DFT results

the aqueous equilibrium [Ca(H2O)9]²⁺ + C5H7O2⁻ ⇌ [Ca(C5H7O2)(H2O)5]⁺ + 4 H2O, ligand, in any protonation state: acetylacetonate by PBE0-D3(BJ)/SMD//B3LYP-D4 with no outer waters (remark: the same calculation in ωB97M-V/SMD missed its lab check; the method's mean absolute error on like measurements is 8.8 log units) → log10 of the association constant at 25 °C 14.0
an adlayer of TiCp on Al-terminated Al3Ti(110), 1.4 nm² cell by rev-vdW-DF2 (remark: the program warned about an electronic state) → Φ at 1.4 adsorbates per nm² 3.95 eV, q_Bader per adsorbate (average, 1.4 nm⁻²) 0.41 e, Φ at 4.3 adsorbates per nm² 3.51 eV
gas-phase dissociation SnH3(NEt2) → SnH2(NEt2) + H by r2SCAN-D4//ωB97X-D3(BJ) (remark: not checked against measurements) → bond dissociation energy at 0 K 2.81 eV
SiH4 adsorbed on AlN(10-10), with one OH on each top Al and one H on each top N, coverage 1.08 per nm², intact by ωB97M-V//r2SCAN+rVV10 (remark: not checked against measurements; the surface is metastable, as it has a lower form) → binding energy to the surface (negative if bound) -0.34 eV
hydroxylated wurtzite ZnO(0001), with 5.6 bridging OH per nm², butanethiol adsorbed, 1.08 nm² cell by transition-state theory on HSE06-D3(BJ)//r2SCAN+rVV10 (remark: not checked against measurements; includes a rearrangement of the surface; the polar slab has an unscreened field) → Arrhenius activation energy E_a,des for desorption of the intact molecule, T = 250 °C 0.80 eV, log10 of the molecular desorption rate constant in s⁻¹ at 150 °C 7.7, log10 of the molecular desorption rate constant in s⁻¹ at 250 °C 9.6, log10 of the molecular desorption rate constant in s⁻¹ at 350 °C 10.8, log10 of the molecular desorption rate constant in s⁻¹ at 450 °C 11.7
Al-terminated θ-CuAl2(110) / 7 atomic planes of N-terminated rock-salt TaN(111) / Al-terminated θ-CuAl2(110) junction, stacking sequence from the bottom, 3:7:3 surface-cell match, coherency strain at most 2.1%, relative azimuthal rotation of close-packed rows between neighbours 17° then 17° by GGA-PBEsol (remark: the same calculation in r2SCAN missed its lab check; an idealized interface) → W_adh of the upper CuAl2 on TaN 1.03 J m-2
clean Ru(0001), bis(2,4-dimethylpentadienyl)ruthenium adsorbed on a full inhibitor layer of bis(dimethylamino)dimethylsilane (bound by SiMe2(NMe2)2 → SiC6H17N2* + ½ H2; 1.9 per nm²), less one molecule per cell,, 1.57 nm² supercell by rev-vdW-DF2//r2SCAN+rVV10 (remark: not checked against measurements) → adsorption energy for molecular (undissociated) adsorption, negative if favorable -0.27 eV
Si–O bond scission in Si(OSiH3)(OH)2-OSiH3, a molecular model of SiO2, via acidic hydrolysis with H3O⁺ in water, 1 M etchant, 3 more waters treated explicitly, associative channel by PBE0-D3(BJ)/SMD//B3LYP-D4 (remark: this method missed its lab check; the change with temperature is unreliable; probably too high, as the hydronium must stay beside the bond) → log₁₀(k_TST/s⁻¹) per bond (80 °C, [etchant] = 1 M) -1.8, log₁₀(k_TST/s⁻¹) per bond (160 °C, [etchant] = 1 M) -1.1